First-principles data

HfO$_2$ (hafnium oxide) in Pca2$_1$, Si–Si complex (Si$_{Hf}$–Si$_{Hf}$), charge -1, spin 1/2, about C1 symmetry, nucleus: O with 1 Si at 1.67 Å and 2 Hf at 2.05 to 2.24 Å, 1.67 Å from the atom with the most spin by r2SCAN on HSE06 geometries (remark: this charge is never the stable one; the electron may be partly the host's own; in a test radical the isotropic part was over 25% off the all-electron value) -> ¹⁷O Fermi contact term -46.0 MHz, ¹⁷O anisotropic hfi parameter (A∥ − a)/2 -7.25 MHz
monoclinic ZrO2 in P21/c, Mg on Zr's site next to Ti on Zr's site, charge -1, spin 1/2, about C1 symmetry, nucleus: O with 3 Zr at 2.06 to 2.22 Å, 2.62 Å from the atom with the most spin by HSE06 (remark: this charge is never the stable one) -> ¹⁷O Fermi contact term -15.2 MHz, ¹⁷O anisotropic hfi parameter (A∥ − a)/2 -11.5 MHz, local spin population from Voronoi analysis 0.065 electrons, s contribution to the site's PAW-sphere spin magnetisation 0.002 electrons, net p-electron spin within the atom's projector augmented-wave sphere 0.059 electrons
alpha-alumina, Ge–Zr complex (Ge$_{Al}$–Zr$_{Al}$), charge -1, spin 1/2, about C3 symmetry, nucleus: O with 2 Al at 1.78 to 1.79 Å and 1 Zr at 2.02 Å, 2.63 Å from the atom with the most spin, mean of 3 alike by DD-PBE0 on HSE06 geometries -> ¹⁷O Fermi contact term 0.68 MHz, ¹⁷O anisotropic hfi parameter (A∥ − a)/2 -2.51 MHz, ¹⁷O quadrupole coupling constant -3.66 MHz, local spin population from Voronoi analysis 0.018 electrons
MgO in Fm-3m, Li on Mg's site next to Li on Mg's site, charge -1, spin 1/2, about C2v symmetry, nucleus: O with 4 Mg at 2.04 to 2.06 Å and 2 Li at 2.10 to 2.11 Å, 3.12 Å from the atom with the most spin by r2SCAN on HSE06 geometries (remark: HSE06, which gave the structure, may spread the hole too far; in a test radical the isotropic part was over 25% off the all-electron value) -> ¹⁷O Fermi contact term -12.5 MHz, ¹⁷O anisotropic hfi parameter (A∥ − a)/2 -15.5 MHz
HfZrO$_4$ (HZO) in Pc, Sb atom occupying a Hf lattice site (Sb$_{Hf}$), polar orthorhombic phase, Hf and Zr in alternate (001) planes, charge 0, spin 1/2, about C1 symmetry, nucleus: O with 2 Zr at 2.11 to 2.23 Å, 1 Hf at 2.19 Å and 1 Sb at 2.33 Å, 2.33 Å from the atom with the most spin by DD-PBE0 on HSE06 geometries (remark: this charge is never the stable one) -> ¹⁷O Fermi contact term -50.2 MHz, ¹⁷O anisotropic hfi parameter (A∥ − a)/2 -14.5 MHz, ¹⁷O quadrupole coupling constant -2.20 MHz, local spin population from Voronoi analysis 0.098 electrons
tetragonal SrTiO3 in I4/mcm, Os on Ti's site, charge +1, spin 3/2, about C1 symmetry, nucleus: O with 2 Ti at 1.88 to 2.03 Å and 2 Sr at 2.68 to 2.70 Å, 4.27 Å from the atom with the most spin, mean of 2 alike by PBEsol on HSE06 geometries (remark: some of the distortion may be the host's own) -> ¹⁷O Fermi contact term -0.27 MHz, ¹⁷O anisotropic hfi parameter (A∥ − a)/2 -0.53 MHz, ¹⁷O quadrupole coupling constant -0.47 MHz, local spin population from Voronoi analysis 0.009 electrons
β-Ga2O3 in C2/m, S on O's site, charge +3, spin 1/2, on the O site with 3 Ga at a mean 1.91 Å, about C1 symmetry, nucleus: O with 3 Ga at 1.85 to 1.97 Å, 2.82 Å from the atom with the most spin by r2SCAN on HSE06 geometries (remark: this charge is never the stable one; in a test radical the isotropic part was over 25% off the all-electron value) -> ¹⁷O Fermi contact term -15.3 MHz, ¹⁷O anisotropic hfi parameter (A∥ − a)/2 -10.4 MHz
h-boron nitride in P6$_3$/mmc, B–O complex (B$_{N}$–O$_{N}$), at the measured lattice, charge 0, spin 1/2, about C1 symmetry, nucleus: O with 3 B at 1.44 to 1.53 Å, part of the defect, 2.62 Å from the atom with the most spin by PBEsol on HSE06 geometries -> ¹⁷O Fermi contact term 2.00 MHz, ¹⁷O anisotropic hfi parameter (A∥ − a)/2 -1.38 MHz, ¹⁷O quadrupole coupling constant 4.36 MHz, local spin population from Voronoi analysis 0.011 electrons